Computed values

Calculations on WMoS2Te2 in Pm with r²SCAN+rVV10 yield a cell parameter a of 5.770 Å, a unit cell dimension b of 3.348 Å and a c-axis lattice parameter of 13.70 Å.

With vdW-DF2, we obtain for CoIr4Ru4 in No. 44 (remark: doubtful: it includes the strain energy of another functional's geometry) an energy of mixing ΔE_mix (reference states: Ir4Co5 and Ir4Ru5, both in space group I4/mmm) of 13.66 meV per atom.